Calculated properties

| Formula | Space group | System | Functional | Remark | Impurity–vacancy binding energy (positive if attractive) [eV] |
|---|---|---|---|---|---|
| cubic RuAl (ruthenium aluminide) | No. 221 | vacancy-mediated bismuth diffusion, substitutional on the Al site, paired with V_Al | r2SCAN | not checked against measurements; a structure wasn't relaxed in its final electronic state; the vacancy wasn't relaxed in its final electronic state; in the lowest pair an atom of Ru has filled the Al vacancy and left its own site empty | 0.60 |
| hexagonal WC (tungsten carbide) | No. 187 | vacancy-mediated platinum diffusion, substitutional on the C site, paired with V_C | r2SCAN | not checked against measurements; the host rearranges differently round the pair and the lone vacancy | 1.13 |
| cubic RuSi (ruthenium monosilicide) | No. 221 | vacancy-mediated rhodium diffusion, substitutional on the Si site, paired with V_Si | r2SCAN | not checked against measurements | -0.04 |
| cubic HfC (hafnium monocarbide) | No. 225 | vacancy-mediated cobalt diffusion, substitutional on the C site, paired with V_C | optB86b-vdW on r2SCAN geometries | not checked against measurements | 0.10 |
| hexagonal VN (vanadium mononitride) | No. 187 | vacancy-mediated molybdenum diffusion, on the V sublattice, in a pair with one V vacancy | optB86b-vdW on r2SCAN geometries | not checked against measurements | 0.45 |
| orthorhombic TiSi2 (titanium disilicide) | No. 63 | vacancy-mediated rhodium diffusion, substituting for Ti, with an Ti vacancy partner, cell setting a < c < b | PBEsol on r2SCAN geometries | not checked against measurements | 0.16 |